Computed values

When Cu₂LiMgSc₈Zn₄ (P2/m) is calculated with N12, the electronic density of states near the Fermi level (within about 0.4 eV) is 1.016 states/eV per atom.
We ran DFT-PBEsol on silver tin antimonide (AgSn₂Sb) (R-3m) (-1.5% biaxial strain in the (0001) plane) and found that its electronic density of states near the Fermi level (within about 0.2 eV) is 0.432 states/eV per atom, its avg. Fermi velocity v_F is 9.530 10⁵ m/s, its elastic strain energy is 1.337 meV per atom and its ⟨σ_∥⟩ (tension positive) is -0.528 GPa.
We ran rVV10 on C18H16N4O2 (P-1) (at 4 GPa) (remark: doubtful) and found that its electron effective mass m* is 4.68 m_0.
We ran DFT (LDA) on Rb2BaSn2Se4 (C2/m) (remark: doubtful: it includes the strain energy of another functional's geometry) and found that its formation energy from the elements is -1.05 eV atom⁻¹.
We ran DFT-PBEsol on V2CrC6 (P6/mmm) (on the lattice of V2CrB6) and found that its electronic density of states near the Fermi level (within about 0.2 eV) is 0.782 states/eV per atom and its electron spin polarization in an energy window around E_F is 16.17 %.
When sodium lithium oxide (Na₃LiO₄) (Amm2) is calculated with HSE12s, the theoretical energy gap is 4.58 eV.
We ran r2SCAN+D3(BJ) on NaC9H7O7 (P-1) (-1% uniaxial strain along [001]) (remark: doubtful) and found that its electron effective mass m* is 7.89 m_0.
When Cs2NiBrCl5 (I4mm) is calculated with hybrid DFT (HSE06), the formation energy from the elements is -1.25 eV atom⁻¹.
When copper zinc tin sulfide (Cu₂ZnSnS₄) (Ama2) is calculated with hybrid DFT (HSE06), the theoretical energy gap is 1.01 eV.
When C10H12Cl2AgN4O2 (P-1) is calculated with rVV10, the formation energy from the elements is -0.22 eV atom⁻¹.
When URh2Si2 (I4/mmm) is calculated with optB86b-vdW, the electronic density of states near the Fermi level (within about 0.4 eV) is 1.399 states/eV per atom and the maximum local spin moment is 1.662 μB. When URh2Si2 (I4/mmm) is measured, the ordered moment is 2 μB (ThCr2Si2 type, for U).
When AuAg4In (Cmmm) is calculated with HLE17, the electronic density of states near the Fermi level (within about 0.2 eV) is 0.271 states/eV per atom.
We ran DFT-PBEsol on the Fe-Pt-Ni compound Fe₂Pt₅Ni₃ (C2/m) (-1% uniaxial strain along [010]) and found that its lattice parameter a is 8.450 Å, its lattice parameter b is 3.631 Å, its c lattice constant is 8.528 Å, its mass density is 16.03 g/cm3, its ⟨d_NN⟩ is 2.581 Å and its smallest first-neighbour distance of nickel is 2.560 Å.
When HfScIr2 (P4/mmm) is calculated with DFT (r2SCAN), the mean atomic volume is 17.1 Å^3/atom.
When GeMo₂Ni₂Si₃ (P4mm) is calculated with hybrid DFT (HSE06), the mean atomic volume is 12.9 Å^3/atom.
We ran DFT (r2SCAN) on LuMg₂O₆Sb (R3) (on the lattice of Mg2ScSbO6) and found that its harmonic average of the effective mass of holes over crystal directions is 3.058 m_0, its arithmetic mean of the Voigt and Reuss shear moduli is 94.27 GPa, its E_VRH is 242.6 GPa, its c11 is 325.3 GPa and its c12 is 150.2 GPa.